magnesium cyanamide in P6₃/mmc | r2SCAN | nearest neighbours (C–N): 1.22 Å | nearest neighbours (Mg–N): 2.20 Å
BaAg₂F₆ in P3̄1m | PBEsol+U | static dielectric constant: 8.0
cubic barium calcium tungstate, holes | HSE06 with spin–orbit coupling | Seebeck coefficient at 900 K (doping 1e+18 per cm³): 855 μV/K | Seebeck coefficient at 900 K (doping 1e+19 per cm³): 656 μV/K | Seebeck coefficient at 900 K (doping 1e+20 per cm³): 458 μV/K | Seebeck coefficient at 900 K (doping 1e+21 per cm³): 259 μV/K
TlPt₂S₃ in P3̄m1 | r2SCAN | mean phonon frequency (Tl): 46 cm-1 | mean phonon frequency (Pt): 126 cm-1 | mean phonon frequency (S): 295 cm-1
Y₆RuO₁₂ in R3̄, at a temperature of 600 K | r2SCAN | lattice thermal conductivity within one 100 nm grain (a): 1.6 W/(m K) | lattice thermal conductivity within one 100 nm grain (b): 1.6 W/(m K) | lattice thermal conductivity within one 100 nm grain (c): 1.9 W/(m K)
AgSbS in Pnma, at a temperature of 300 K | r2SCAN+rVV10 | lattice thermal conductivity within one 100 nm grain (a): 0.35 W/(m K) | lattice thermal conductivity within one 100 nm grain (b): 0.85 W/(m K) | lattice thermal conductivity within one 100 nm grain (c): 0.35 W/(m K)
Ba2MgBiSb in Cmc21, holes | HSE06 with spin–orbit coupling | Seebeck coefficient at 600 K (doping 1e+18 per cm³): 518 μV/K | Seebeck coefficient at 600 K (doping 1e+19 per cm³): 325 μV/K | Seebeck coefficient at 600 K (doping 1e+20 per cm³): 157 μV/K | Seebeck coefficient at 600 K (doping 1e+21 per cm³): 40 μV/K
zinc oxide in P6₃mc | r2SCAN with spin–orbit coupling (remark: The undoped crystal's own electrons and holes change the coefficient by 10 μV/K or more up to 10¹⁸ per cm³ at 900 K, and the second set's often at heavier doping and lower temperature too. Those values hang on the gap, and on giving electrons and holes the same relaxation time. r2SCAN usually makes a gap too narrow. HSE06 gives these bands a gap of 2.45 eV) | undoped conductivity over relaxation time (a, 900 K): 0.0071 ×10¹⁸ per Ω m s | undoped conductivity over relaxation time (c, 900 K): 0.0071 ×10¹⁸ per Ω m s
Ba₂VO₄ in P2₁/c, O 1s core level | HSE06 | binding energy from the valence band top: 528.63 eV
ordered ZnTe₀.₅S₀.₅ in P4̄m2, holes | r2SCAN with spin–orbit coupling | highest power factor over relaxation time (300 K): 11 ×10¹⁰ W/(m K² s) | highest power factor over relaxation time (600 K): 45 ×10¹⁰ W/(m K² s) | highest power factor over relaxation time (900 K): 80 ×10¹⁰ W/(m K² s)
Mg₆CdZnO₈ in P4/mmm, electrons | r2SCAN with spin–orbit coupling | Seebeck coefficient at 900 K (doping 1e+18 per cm³): -482 μV/K | Seebeck coefficient at 900 K (doping 1e+19 per cm³): -287 μV/K | Seebeck coefficient at 900 K (doping 1e+20 per cm³): -116 μV/K
Pr₃Si₂O₇Cl₃ in P2₁ | r2SCAN (remark: signs depend on the cell's orientation) | electrons' part of the Pockels coefficient (r41): 0.25 pm/V | electrons' part of the Pockels coefficient (r32): -0.07 pm/V | electrons' part of the Pockels coefficient (r63): 0.24 pm/V | electrons' part of the Pockels coefficient (r52): 0.24 pm/V | electrons' part of the Pockels coefficient (r43): -0.07 pm/V | electrons' part of the Pockels coefficient (r22): 0.39 pm/V